CeCoAs₂ (P4/nmm) / GGA-PBEsol / atomic volume 18.1 Å^3/atom
Ti₄Mn₂Rh₄Au₂Al₃Ga (Fmm2), ε_[010] = -3%, uniaxial / HSE / density of states within about 0.4 eV of the Fermi energy 0.270 states/eV per atom